- low-density amorphous InGaZnO₄ (5.24 g/cm³), O atom (bonded to 2 In and 2 Zn; 3.16 Å from the defect) at an O vacancy (charge 0; the missing O was bonded to 2 Ga and 1 Zn; nearest metals Ga at 1.4 Å, Ga at 1.6 Å, Zn at 2.2 Å, Ga at 3.3 Å and In at 3.3 Å): LAK on r2SCAN geometries (remark: such values missed their lab check; a learned potential made the glass) ¹⁷O quadrupole coupling constant (C_Q) -1.45 MHz
- amorphous In-Ga oxide (In:Ga = 3:1), O atom (bonded to 4 In at 2.15 to 2.31 Å), defect-free, quenched sample 3: HSE06 on r2SCAN geometries (remark: such values missed their lab check; a learned potential made the glass) ¹⁷O quadrupole coupling constant (C_Q) 2.46 MHz
- amorphous oxide of In and Zn in the atomic ratio 1:3, O atom (bonded to 2 In and 1 Zn; 3.83 Å from the defect) at interstitial H (charge -1; as a hydroxyl; nearest metals Zn at 2.0 Å, Zn at 2.2 Å, Zn at 2.6 Å, In at 2.6 Å and Zn at 2.7 Å): HSE06 on r2SCAN geometries (remark: such values missed their lab check; a learned potential made the glass; it may ionize in a larger cell; metals trap two of the electrons, and in HSE06 such forms are almost never as stable as charge +1; the sign means little, as η is near 1) ¹⁷O quadrupole coupling constant (C_Q) -4.44 MHz
- amorphous 4:2:3 indium-gallium-zinc oxide, O atom (bonded to 2 In and 2 Zn; 3.82 Å from the defect) at interstitial H (charge +1; as a hydroxyl; nearest metals Zn at 2.4 Å, Zn at 2.5 Å, Ga at 2.6 Å, In at 2.7 Å and In at 2.8 Å): r2SCAN (remark: such values missed their lab check; a learned potential made the glass) ¹⁷O quadrupole coupling constant (C_Q) 2.99 MHz, quadrupole asymmetry parameter η 0.42
- amorphous In-Ga-Zn oxide (In:Ga:Zn = 2:1:1), O atom (bonded to 2 In and 1 Ga; 3.05 Å from the defect) at an O vacancy holding one H (charge -1; as H on metal; the missing O was bonded to 3 In and 1 Zn; nearest metals Zn at 1.9 Å, In at 2.2 Å, In at 2.2 Å, In at 2.8 Å and Zn at 3.5 Å): LAK on r2SCAN geometries (remark: such values missed their lab check; a learned potential made the glass; it may ionize in a larger cell; metals trap two of the electrons, and in HSE06 such forms are almost never as stable as charge +1) ¹⁷O quadrupole coupling constant (C_Q) 3.85 MHz
- amorphous 10:1:1 indium-gallium-zinc oxide, O atom (bonded to 3 In and 1 Ga; 3.51 Å from the defect) at interstitial H (charge +1; as a hydroxyl; nearest metals In at 2.6 Å, In at 2.6 Å, In at 3.0 Å, In at 3.1 Å and In at 3.2 Å): HSE06 on r2SCAN geometries (remark: such values missed their lab check; a learned potential made the glass; includes a lasting rearrangement of the glass) ¹⁷O quadrupole coupling constant (C_Q) 3.80 MHz
- amorphous 2:2:1 indium-gallium-zinc oxide, O atom (bonded to 3 In and 1 Ga at 1.90 to 2.29 Å), defect-free, quenched sample 3: r2SCAN with semicore states (remark: such values missed their lab check; a learned potential made the glass) ¹⁷O quadrupole coupling constant (C_Q) -1.45 MHz
- amorphous oxide of Ga and Zn in the atomic ratio 1:5, O atom (bonded to 2 Ga and 1 Zn; 3.24 Å from the defect) at interstitial H (charge +1; as a hydroxyl; nearest metals Ga at 2.3 Å, Zn at 2.6 Å, Ga at 2.7 Å, Zn at 2.9 Å and Zn at 3.1 Å): HSE06 on r2SCAN geometries (remark: such values missed their lab check; a learned potential made the glass) ¹⁷O quadrupole coupling constant (C_Q) 5.60 MHz
- amorphous 3:1:2 indium-gallium-zinc oxide, O atom (bonded to 1 In, 1 Ga and 1 Zn at 1.94 to 2.16 Å), defect-free, quenched sample 2: HSE06 on r2SCAN geometries (remark: such values missed their lab check; a learned potential made the glass) ¹⁷O quadrupole coupling constant (C_Q) -4.28 MHz
- amorphous 3:1:1 indium-gallium-zinc oxide, O atom (bonded to 3 In and 1 Ga; 3.37 Å from the defect) at an O vacancy (charge +2; the missing O was bonded to 2 In and 2 Zn; nearest metals Zn at 2.2 Å, In at 2.4 Å, In at 2.5 Å, Zn at 2.7 Å and Ga at 3.4 Å): LAK on r2SCAN geometries (remark: such values missed their lab check; a learned potential made the glass) ¹⁷O quadrupole coupling constant (C_Q) -2.97 MHz